Simulation summary

Formula, Space group, Theory, Highest zone-centre vibration of the computed cell [cm⁻¹]
KNa3OBr2, "Immm, no. 71", PBEsol, 387.3